Calculated properties

r2SCAN+rVV10 gives the reaction MoCl5 → MoCl4* + Cl* at a full inhibitor layer of diethyl disulfide (bound by Et2S2 → 2 C2H5S*; 2.6 per nm²), less one molecule per cell, on Mo(110) (clean surface) (lateral cell area: 1.54 nm²) (remark: an unconfirmed saddle; the inhibitors move aside, over an unknown barrier) a Bader charge of the reacting Cl atom at the transition state of -0.64 e.